First-principles data

compound, space group, method, remark, "calculated minimum direct gap minus fundamental gap from G0W0, excluding exciton binding [eV]"
orthorhombic SrCaSi, Pnma, G0W0 from r2SCAN, -, 0.02
SiS2, P21/c, G0W0 from r2SCAN, -, 0.22
tetragonal CaGeO3, I41/a, G0W0 from r2SCAN, -, 0.10
rutile GeO2, P42/mnm, G0W0 from r2SCAN, -, 0.00
ErZnAsO, P4/nmm, G0W0 from r2SCAN, 4f levels left out, 0.00
MgIn2O4, Imma, G0W0 from r2SCAN, -, 0.00
YInO3, P63cm, G0W0 from r2SCAN, -, 0.34
Ba4Ta2O9, P63/m, G0W0 from r2SCAN, -, 0.04